Simulation summary

Within r²SCAN, an O atom (bonded to 1 In, 1 Ga and 1 Zn; 3.92 Å from the defect) at an O vacancy (charge 0; the missing O was bonded to 2 Ga and 1 Zn; nearest metals Ga at 1.4 Å, Zn at 1.4 Å, Ga at 2.1 Å, Zn at 3.5 Å and Zn at 3.6 Å) in a-InGaZnO4 obtained at a quenching rate of 3 K ps⁻¹ (remark: such values missed their lab check; a learned potential made the glass) is found to have a quadrupole coupling C_Q of ¹⁷O of 5.28 MHz and a field-gradient asymmetry η of 0.21.